[optB88-vdW] tetragonal Au3Mg2Cu2 in I4mm (remark: doubtful: it includes the strain energy of another functional's geometry): energy of mixing ΔE_mix (reference states: Au3Mg4 and Au3Cu4, both in space group I4/mmm) = -41.05 meV per atom